## BaNb$_{4}$O$_{17}$Ti$_{3}$ (space group Cmcm)
r2SCAN meta-GGA results
remark: has imaginary modes; without LO-TO splitting
highest phonon wavenumber at q = 0 (without LO–TO splitting): 908 cm-1

## MoN2 (space group P63/mmc)
r2SCAN meta-GGA results
max. phonon frequency: 1124 cm-1
mean phonon frequency: 547 cm-1
Debye temperature from the mean phonon frequency: 1050 K
maximum phonon gap: 237 cm-1
zero-point energy: 101.8 meV atom⁻¹
c$_{V}$(298 K): 0.356 J/(g K)